## monoclinic CuGaSe2SiTe2 (#5)
r2SCAN+rVV10 results
bulk modulus: 43 GPa

## tetragonal B16La15Pt44 (#123)
r2SCAN results
bulk modulus: 167 GPa

## cubic BiK2NbO6 (#225)
r2SCAN results
shear modulus: 105 GPa
Young's modulus: 257 GPa

## KTi6O4N4 (P21/m)
r2SCAN results
shear modulus: 59 GPa
Young's modulus: 154 GPa

## RbThTi2O6 (Pm-3m)
r2SCAN results
calculated band gap: 0.0 eV

## trigonal Ba6CsO18Ru4Ti (#156)
r2SCAN+rVV10 results
volume: 15 Å³ per atom

## orthorhombic CaIrNi (#74), (001) surface plane, without spin polarization
PBEsol results
work function: 3.4 eV

## orthorhombic Na4Se5Zn3 (#62), Se-site As
the study of a defect (r2SCAN, along one configuration coordinate) results
defect's Huang-Rhys factor: 25.5

## cubic CaSc2O4 (calcium scandium oxide) (#227)
HSE06 results
calculated least direct gap: 5.80 eV

## CaLuSi2 (Pmma)
r2SCAN results
bulk modulus: 74 GPa

## orthorhombic GeNiTi (#62)
r2SCAN results
density: 7.24 g/cm³
cohesive energy: 5.11 eV/atom
states at Fermi level: 0.118 per eV per atom
expt.: density 7.11 g/cm³ (NiTiSi type, 293 K, X-ray density, X-ray diffraction)

## KAlTiGeO6 (C2)
r2SCAN results
density: 2.02 g/cm³
energy above competing phases: 94 meV/atom
cohesive energy: 5.65 eV/atom

## Zn4AlAsS4 (I-4)
HSE06 results
calculated least direct gap: 2.87 eV

## rhombohedral ordered CdTe0.5Se0.5 (#160)
r2SCAN+rVV10 results
density: 5.70 g/cm³
energy above competing phases: 19 meV/atom
cohesive energy: 2.57 eV/atom

## hexagonal Cu2Hf (#191), (10-11) surface plane
r2SCAN results
surface energy: 1.8 J/m²

## rhombohedral Mg4PoSe3 (#160)
G0W0 from r2SCAN (with r2SCAN's spin-orbit coupling added) results
calculated least direct gap by G0W0 with spin-orbit coupling: 1.56 eV
calculated excess of the least direct gap over the band gap by G0W0 with spin-orbit coupling: 0.00 eV

## monoclinic Cu2Mg10Te24Zn13 (#6)
r2SCAN results
energy of formation: -0.7 eV per atom

## tetragonal AlMgPt2 (#139)
r2SCAN+rVV10 results
energy of formation: -1.0 eV per atom

## CsAgHfTeSe2 (Cmcm)
r2SCAN+rVV10, with faces that a learned potential relaxed and DFT didn't results
formation energy of a 5 nm particle, from slabs that a learned potential relaxed and DFT didn't: -1.003 eV per atom

## cubic Hf2N7Ti6 (#225)
r2SCAN results
bulk modulus: 247 GPa

## NaZr6Ni3As7 (P-6m2)
r2SCAN results
density: 6.66 g/cm³
energy above competing phases: 15 meV/atom
cohesive energy: 5.13 eV/atom
states at Fermi level: 0.24 per eV per atom

## orthorhombic Na3VO4 (trisodium orthovanadate) (#62)
r2SCAN results
shear modulus: 22 GPa
Young's modulus: 54 GPa

## monoclinic Al7FMnNb8O31 (#6)
r2SCAN results
bulk modulus: 180 GPa

## tetragonal CoCuSb2Zn2 (#122), (102) surface plane
RPBE results
remark: relaxed again to a volume 9% larger than its try's
adsorption energy of H by RPBE: -0.25 eV